| formula | space group | system | theory | defect formation enthalpy ΔH_f [eV] |
|---|---|---|---|---|
| Pb3SSeTe | P3m1 | Pb_Te^× defect (site 1 of 2), 36-atom simulation cell, with respect to the elemental phases | PET-OMat-S (machine-learned potential) | 2.3 |